First-principles data

Within r²SCAN+rVV10, a surface O atom (bonded to H and Zn, and to Sn of the adsorbate; donating an H bond to O; 0.1 Å below the adsorbate-free surface's top heavy atom; one of 2 alike) beside the adsorbed product of the step O-H* + Sn(NMe2)4 → O-Sn(NMe2)3* + HNMe2 on hydroxylated wurtzite ZnO(10-10), with 3.0 terminal OH, 3.0 bridging OH and 3.0 H2O per nm² (coverage 0.75 per nm²) (remark: the product may have lower forms) is found to have a bond length O-H of 1.01 Å, a bond length O-Zn of 1.97 Å, a bond length O-Sn (to the adsorbate) of 2.04 Å and a hydrogen-bond length from H to its acceptor (donated to O) of 1.62 Å.